| compound | symmetry | system | method | remark | m_e* [m₀] |
|---|---|---|---|---|---|
| GaBN2 | P-6m2 | at 1 GPa | rev-vdW-DF2 | - | 0.53 |
| YBiO2Te | P21/m | - | LDA (VWN) | - | 0.82 |
| LiNbO2 | P63/mmc | -1.2% uniaxial strain along [11-20] | HSE06 | - | 1.42 |
| CaSnTeO6 | P312 | +1% uniaxial strain along [1-100] | r²SCAN | - | 0.42 |
| carbon diselenide (CSe2) | Pnma | - | mBJ | - | 1.43 |
| NaBaTiBiO6 | F-43m | - | rMS-RPBEl | - | 0.33 |
| magnesium tungsten nitride Mg3WN4 | C2/m | +1% biaxial strain in the (001) plane | mBJ | - | 1.54 |
| InGaTa2O8 | Cm | - | r²SCAN | doubtful | 2.58 |
| InF3 | R-3c | - | WC | - | 0.50 |
| C2Br3N | P21/c | at 1.5 GPa | r2SCAN+D3(BJ) | - | 2.07 |
| K2PdBr3Cl | Amm2 | - | r²SCAN | - | 0.85 |
| Li3AsS3Te | R3m | - | r²SCAN | - | 0.67 |
| copper cadmium mercury chloride Cu4CdHgCl8 | Amm2 | on the lattice of Cu4CdHgBr8 | GFN1-xTB (tight binding) | - | 0.49 |
| SrMg2Sb2O8 | P-3 | on the lattice of SrMg2P2O8 | mBJ | - | 0.67 |
| CBr3F3Ge | C2/m | - | optB88-vdW | - | 1.86 |
| Ga2SeS | R3m | -1% biaxial strain in the (0001) plane | r2SCAN+D3(BJ) | - | 0.40 |